{"compound": "monoclinic zirconia", "system": "Mg dopant on a Zr site paired with a missing O atom (Mg_Zr–V_O), charge -1, spin 1/2, on the O site with 3 Zr at a mean 2.09 Å, about C1 symmetry, nucleus: Zr with 6 O at 2.04 to 2.26 Å, with the most spin", "method": "r2SCAN on HSE06 geometries", "remark": "hardly checked against measurements for such a metal; much of the isotropic part may be the PAW potential's error; the isotropic part is numerically unsure by about 3 MHz; the orbital term is left out, and may be large; the isotropic part lacks core polarization; in a test radical the isotropic part was over 25% off the all-electron value", "⁹¹Zr Fermi contact term A_iso [MHz]": -97.4}